Simulation summary

At the transition-state theory with Eckart tunneling on r2SCAN-D4//ωB97X-D3(BJ) level, the gas-phase protolysis NbCl3I2 + HI → NbCl2I3 + HCl (remark: the same calculation in ωB97M-V missed its lab check on rates) shows a log10 of the high-pressure-limit rate constant (cm³ molecule⁻¹ s⁻¹) at 100 °C of -16.8, a log10 of the high-pressure-limit rate constant (cm³ molecule⁻¹ s⁻¹) at 200 °C of -16.2, a log10 of the high-pressure-limit rate constant (cm³ molecule⁻¹ s⁻¹) at 300 °C of -15.7 and a log10 of the high-pressure-limit rate constant (cm³ molecule⁻¹ s⁻¹) at 400 °C of -15.4.
At the transition-state theory with Eckart tunneling on r2SCAN-D4//ωB97X-D3(BJ) level, AlH2(CH3) + SiH4 → AlH3 + SiH3CH3 (gas-phase ligand exchange) (remark: not checked against measurements) shows a log10 of the high-pressure-limit rate constant (cm³ molecule⁻¹ s⁻¹) at 100 °C of -25.0, a log10 of the high-pressure-limit rate constant (cm³ molecule⁻¹ s⁻¹) at 200 °C of -22.5, a log10 of the high-pressure-limit rate constant (cm³ molecule⁻¹ s⁻¹) at 300 °C of -20.9 and a log10 of the high-pressure-limit rate constant (cm³ molecule⁻¹ s⁻¹) at 400 °C of -19.7.